Calculated properties

missing oxygen atom in amorphous In-Ga-Zn oxide with In, Ga and Zn in the atomic ratio 3:2:1; DD-PBE0 (remark: a learned potential made the glass; not checked against measurements); standard deviation over samples of the long-range migration barrier from the deepest site, charge +2: 0.22 eV
interstitial H in amorphous In-Ga-Zn oxide (In:Ga:Zn = 2:1:1); r²SCAN (remark: a learned potential made the glass; the activation energy is too high, to judge by measurements); standard deviation over samples of the long-range migration barrier from the deepest site, charge +1: 0.17 eV
hydrogen interstitial (H_i) in amorphous In-W oxide with In:W = 5:1; HISS (remark: a learned potential made the glass; the activation energy is too high, to judge by measurements on In-Ga-Zn oxides); standard deviation over samples of the long-range migration barrier from the deepest site, charge +1: 0.23 eV
hydrogen interstitial (H_i) in amorphous In-Si oxide with In:Si = 5:1; r²SCAN (remark: a learned potential made the glass; the activation energy is too high, to judge by measurements on In-Ga-Zn oxides); standard deviation over samples of the long-range migration barrier from the deepest site, charge +1: 0.18 eV